Simulation summary

DFT (PBEsol) gives the (11-20) surface of TiNbAlC in P-3m1 (7.7 Å film) an average DOS within approximately ±0.2 eV of the Fermi level of 0.662 states/eV per atom.

DFT-LDA predicts that the (001) surface plane of CoPdGe₂ in No. 4 (film thickness 4.9 Å) has an average DOS within approximately ±0.2 eV of the Fermi level of 0.718 states/eV per atom.